- tetragonal RuRh₆Zn (space group P4/mmm, no. 123): r2SCAN average volume per atom 13.7 Å^3/atom
- orthorhombic Ti₄Pt₃Cu₄ (space group Immm, no. 71): r2SCAN average volume per atom 14.1 Å^3/atom
- orthorhombic La₂YGa (space group Cmcm, no. 63): r2SCAN average volume per atom 32.2 Å^3/atom
- tetragonal Ba₄PuO₅ (space group I4, no. 79): r2SCAN average volume per atom 20.1 Å^3/atom
- tetragonal LaYO₂Te (space group I4mm, no. 107): r2SCAN average volume per atom 20.8 Å^3/atom
- hexagonal Sr₂Rh₁₂Ge₇ (space group P6̄, no. 174): r2SCAN average volume per atom 16.0 Å^3/atom
- rhombohedral Ag₄Zn (space group R3̄m, no. 166): r2SCAN average volume per atom 16.7 Å^3/atom
- tetragonal Ru₂MnAl (space group P4/mmm, no. 123): r2SCAN average volume per atom 13.2 Å^3/atom
- monoclinic Ag₂PdF₈ (space group C2/m, no. 12): r2SCAN average volume per atom 13.5 Å^3/atom
- orthorhombic W₃MnB₄ (space group Pmm2, no. 25): r2SCAN average volume per atom 9.9 Å^3/atom
- Mg4CuAu3 (space group R-3m): r2SCAN average volume per atom 16.9 Å^3/atom
- Ni10GeB3 (space group Fm-3m): r2SCAN average volume per atom 9.8 Å^3/atom